DFT results

Zr5NbPt2 (space group P-4m2)
functional: r2SCAN meta-GGA
density: 9.945 g/cm³
mean distance to the nearest neighbour: 2.753 Å
lattice constant a: 5.413 Å
lattice constant c: 5.352 Å
mean distance from Nb to its 14 nearest neighbours: 3.128 Å
mean distance from Zr to its 14 nearest neighbours: 3.135 Å

Cu2Fe4Zr3Hf (space group No. 1)
functional: r2SCAN meta-GGA
density: 8.703 g/cm³
mean distance to the nearest neighbour: 2.395 Å
lattice constant a: 4.927 Å
lattice constant b: 5.050 Å
lattice constant c: 7.348 Å
mean distance from Zr to its 15 nearest neighbours: 2.972 Å